Compound & System & Method & Remark & Thermochemical threshold energy at 0 K [eV] \\
\hline
gas-phase dissociative ionization e⁻ + GeF4(py) → GeF3(py)⁺ + F + 2 e⁻ & py: pyridine & PBE0-D3(BJ)//ωB97X-D3(BJ) & not checked against measurements & 11.28 \\
the gas-phase dissociative ionization e⁻ + TiCl3 → TiCl2 + Cl⁺ + 2 e⁻ & - & r2SCAN-D4//ωB97X-D3(BJ) & not checked against measurements & 17.72 \\
gas-phase dissociative ionization e⁻ + Se(iPr) → Se + iPr⁺ + 2 e⁻ & - & r2SCAN-D4//ωB97X-D3(BJ) & not checked against measurements & 9.86 \\
electron-impact fragmentation of AlHBr gas into the cation AlH⁺ and the atomic anion Br⁻ & - & CCSD(T)//ωB97X-D3(BJ) & not checked against measurements & 7.93 \\
F⁻ + Ga channel in DEA to gaseous GaF & - & B2GP-PLYP-D3(BJ)//ωB97X-D3(BJ) & not checked against measurements & 2.63 \\
gas-phase dissociative ionization e⁻ + Al(OEt)2 → Al(OEt) + OEt⁺ (rearranged) + 2 e⁻ & - & ωB97M-V//ωB97X-D3(BJ) & not checked against measurements & 8.73 \\
reaction AsO(OH)2(g) + e⁻ → As(OH)2(g) + O⁻(g) & - & ωB97M-V//ωB97X-D3(BJ) & not checked against measurements & 2.05 \\
the gas-phase ion-pair formation e⁻ + Fe(C2H4)(CO)3 → Fe(CO)3⁻ + C2H4⁺ + e⁻ & - & PBE0-D3(BJ)//ωB97X-D3(BJ) & not checked against measurements; a ground state's spin is unsure & 9.81 \\
gas-phase ion-pair formation e⁻ + SiMeI2 → SiI2⁻ + CH3⁺ + e⁻ & - & PBE0-D3(BJ)//ωB97X-D3(BJ) & not checked against measurements & 10.36 \\
gas-phase DEA pathway from Cu(O2CH)2 to the fragment anion O2CH⁻ and its neutral counterpart Cu(O2CH) & - & B2GP-PLYP-D3(BJ)//ωB97X-D3(BJ) & not checked against measurements & -0.49 \\
gas-phase DEA pathway of SiCl2(NCO) with SiCl2⁻ as the ionic fragment and NCO as the neutral fragment & - & PBE0-D3(BJ)//ωB97X-D3(BJ) & not checked against measurements & 2.00 \\
Rh(NO)(g) + e⁻ → Rh(g) + NO⁻(g) & - & CCSD(T)//ωB97X-D3(BJ) & not checked against measurements; some of this molecule's thresholds have a large triples correction; a ground state's spin is unsure; an atom's spin-orbit lowering may be too small & 2.78 \\
reaction SOCl(g) + e⁻ → SCl⁻(g) + O(g) & - & ωB97M-V//ωB97X-D3(BJ) & not checked against measurements & 2.29 \\
gas-phase dissociative electron attachment e⁻ + MeCN → CMe⁻ + N & parent molecule: acetonitrile & B2GP-PLYP-D3(BJ)//ωB97X-D3(BJ) & not checked against measurements & 8.76 \\
dissociative electron ionisation of an isolated PtI3 molecule giving neutral PtI2, I⁺ and 2 outgoing electrons & - & r2SCAN-D4//ωB97X-D3(BJ) & not checked against measurements; includes a large, rough spin-orbit shift & 11.81 \\
gas-phase DEA pathway of FeCl2(CO)3 with FeCl2(CO)2⁻ as the ionic fragment and CO as the neutral fragment & - & r2SCAN-D4//ωB97X-D3(BJ) & not checked against measurements; a ground state's spin is unsure & -2.88 \\
gas-phase electron-impact dissociative ionization Ir(allyl) + e⁻ → allyl⁺ + Ir + 2e⁻ & - & PBE0-D3(BJ)//ωB97X-D3(BJ) & not checked against measurements; includes a large, rough spin-orbit shift & 11.19 \\
e + RuOBr4 → Br + RuOBr3+ + 2e (dissociative ionization, gas phase) & - & r2SCAN-D4//ωB97X-D3(BJ) & not checked against measurements & 10.15 \\
reaction SnF2I(g) + e⁻ → SnF2(g) + I⁻(g) & - & PBE0-D3(BJ)//ωB97X-D3(BJ) & not checked against measurements & -2.30 \\
gas-phase dissociative electron attachment e⁻ + HiPr-fmd → (CH3)2CHNCHNH⁻ + iPr & parent molecule: N,N'-diisopropylformamidine & r2SCAN-D4//ωB97X-D3(BJ) & not checked against measurements & 1.25 \\
gas-phase ion-pair formation e⁻ + dmamp → (CH3)2NCH2C(CH3)2⁺ (rearranged) + O⁻ + e⁻ & parent molecule: 1-dimethylamino-2-methyl-2-propoxyl radical & PBE0-D3(BJ)//ωB97X-D3(BJ) & not checked against measurements & 8.07 \\
gas-phase DI process e⁻ + Ta(NH2)3 → 2e⁻ + Ta(NH2)2⁺ + NH2 & - & r2SCAN-D4//ωB97X-D3(BJ) & not checked against measurements; a ground state's spin is unsure & 10.36 \\
gas-phase dissociative ionization e⁻ + V(O)Me2 → V(O)Me⁺ + CH3 + 2 e⁻ & - & ωB97M-V//ωB97X-D3(BJ) & not checked against measurements & 10.24 \\
dissociative electron ionisation of an isolated SiCl2(SH) molecule giving neutral SiCl(SH), Cl⁺ and 2 outgoing electrons & - & ωB97M-V//ωB97X-D3(BJ) & not checked against measurements & 15.69 \\
the gas-phase dissociative electron attachment e⁻ + RhMeF → RhMe⁻ + F & - & r2SCAN-D4//ωB97X-D3(BJ) & not checked against measurements & 3.05 \\
gas-phase dissociative ionization e⁻ + IrCp(C2H4) → Ir(C2H4) + Cp⁺ + 2 e⁻ & - & PBE0-D3(BJ)//ωB97X-D3(BJ) & not checked against measurements & 12.13 \\
gas-phase ion-pair formation e⁻ + SnMe3(acac) → SnMe3⁺ + acac⁻ + e⁻ & acac: acetylacetonato & r2SCAN-D4//ωB97X-D3(BJ) & not checked against measurements & 6.85 \\
gas-phase dissociative electron attachment e⁻ + ZrCp(NH2)2 → Zr(NH2)2 + Cp⁻ & - & r2SCAN-D4//ωB97X-D3(BJ) & not checked against measurements; a ground state's spin is unsure & 2.74 \\
gas-phase dissociative electron attachment e⁻ + LaCl3(OMe2) → LaCl2(OMe2) + Cl⁻ & - & PBE0-D3(BJ)//ωB97X-D3(BJ) & not checked against measurements & 1.96 \\
the gas-phase ion-pair formation e⁻ + RhHCl → RhH⁺ + Cl⁻ + e⁻ & - & r2SCAN-D4//ωB97X-D3(BJ) & not checked against measurements & 8.42 \\
dissociative electron ionisation of an isolated SbO2F molecule giving neutral SbOF, O⁺ and 2 outgoing electrons & - & r2SCAN-D4//ωB97X-D3(BJ) & not checked against measurements & 15.92 \\
gas-phase DEA pathway of GeH(NH2)3 with GeH(NH2)2⁻ as the ionic fragment and NH2 as the neutral fragment & - & r2SCAN-D4//ωB97X-D3(BJ) & not checked against measurements & 2.13 \\